formula & space group & case & theory & result \\
\hline
Hg2CdZnS4 & P2 & neutral Zn vacancy, Zn-rich & DFT (r2SCAN) & energy of formation 3.79 eV \\
Gd2 O7 Si2 & P2_1/c & - & r2SCAN+U ΔSCF, scaled to measurement & first 4f-to-5d absorption energy E_abs of Ce(III) 3.46 eV; 5d-to-4f radiative transition energy of trivalent cerium 3.01 eV \\
Ge2 Ir12 Ta3 (0 1 0) surface & C222 & - & DFT (PBEsol) & electron work function 4.57 eV \\
Na4Al3Ge3O12(NO2) & Cc & - & DFT (r2SCAN) & total magnetic moment per atom 0.00 Bohr magnetons per atom \\